With r2SCAN+rVV10, we obtain for fcc Al(111) on an orthorhombic Ag₂SeO₄(001) substrate a d_min (film–substrate) of 1.76 Å and an interfacial dipole energy of -1.70 eV.
With r2SCAN+rVV10, we obtain for Fm-3m Pd(100) on P42/n Zr3Ge(100) a W_sep of 4.69 J/m2, a d_min (film–substrate) of 2.44 Å and a CPD of 1.73 eV.
Calculations on rock-salt KI(110) on a hexagonal SrCuAs(101̄0) substrate with r2SCAN+rVV10 yield a W_sep of 0.385 J/m2, a d_min (film–substrate) of 2.58 Å and an interfacial dipole energy of -1.07 eV.
Calculations on P42/mnm ZnF2(100) on I41/amd NbBO4(110) with r2SCAN+rVV10 yield a W_sep of 1.82 J/m2, a d_min (film–substrate) of 1.88 Å and an interfacial dipole energy of -0.301 eV.
With r2SCAN+rVV10 with HSE06 band edges, we obtain for P4/nmm BiOCl(001) on Fm-3m NaCl(100), fit 2 a band offset VBM(BiOCl) − VBM(NaCl) of -0.850 eV and a band offset CBM(BiOCl) − CBM(NaCl) of -4.17 eV.
With r2SCAN, we obtain for Lu₂Hf₄Ga₃C₃ (Cmcm, #63) a net spin moment of 0.00 μ_B/atom.
Calculations on Mg(0001)/single-layer WSSe (S side down) with r2SCAN+rVV10 yield a W_ad (unrelaxed) of 0.535 J/m2, an out-of-plane spacing between the 2D layer and the electrode of 2.69 Å, a WF of the contact of 3.89 eV and a change in vacuum level upon adsorption of the 2D material of -0.145 eV.
Calculations on tetragonal CuInS₂(110) on a perovskite YScO₃(100) substrate with r2SCAN+rVV10 yield a W_sep of 1.13 J/m2, a d_min (film–substrate) of 2.07 Å and an interfacial dipole energy of 1.32 eV.
Calculations on Ti₂Cr₃Ge (P6₃/mmc, #194) with r2SCAN yield a net spin moment of 0.00 μ_B/atom.
Calculations on a (110) slab of Hf₄Ga₂N (P4/mmm, #123) with r2SCAN yield a work function of 3.66 eV.
With r2SCAN+rVV10, we obtain for rhombohedral Bi(0001) on an α-Mg₃Sb₂(0001) substrate (remark: this method failed a lab check: work of separation) a W_sep of 0.534 J/m2.
Calculations on cubic NaBr(110) on a 2H-AgAlO₂(101̄0) substrate, fit 2 with r2SCAN+rVV10 yield a W_sep of 0.374 J/m2, a d_min (film–substrate) of 2.46 Å and an interfacial dipole energy of -0.193 eV.